Simulation summary

InGaZnO₄ quenched into the amorphous state at 3 K ps⁻¹, Ga atom (bonded to 4 O; 2.73 Å from the defect) at interstitial H (charge -1; as H on metal; nearest metals Zn at 1.8 Å, In at 2.0 Å, In at 2.4 Å, Ga at 2.7 Å and Ga at 2.7 Å) by r²SCAN (remark: not checked against measurements; a learned potential made the glass; usually not the lowest form at this charge; without the cell's charged background, about 0.2 eV higher per unit of positive charge; with the core hole its sign may differ) -> initial-state chemical shift of the Ga 1s binding energy from its mean in the defect-free film -0.36 eV, Ga 1s BE shift (initial state only, same atom, defective minus pristine) -0.03 eV